Calculations on the reaction Ru(acac)2(CO)2 → Ru(acac)2(CO)* + CO (Ru(acac)2(CO)2 = bis(acetylacetonato)dicarbonylruthenium) at a full inhibitor layer of acetic acid (bound by AcOH + OH* → C2H3O2* + H2O; 3.4 per nm²), less one molecule per cell, on a-SiO2 with a surface OH coverage of 4.1 per nm² (slab cell with a surface area of 1.45 nm²) with optB88-vdW//r²SCAN+rVV10 (remark: not checked against measurements; one patch of a glass that a learned potential made; the slab has a lower form) yield a transition-state energy (relative to the separated reactants) of 0.82 eV, an activation barrier (from the adsorbed state) of 2.10 eV, a shift of the transition-state energy by the inhibitor (inhibited less uninhibited surface, each at its best site) of 0.35 eV, a reaction energy (from the separated reactants to the adsorbed products) of 0.18 eV and a reaction energy (from the separated reactants to the separated products) of 0.52 eV.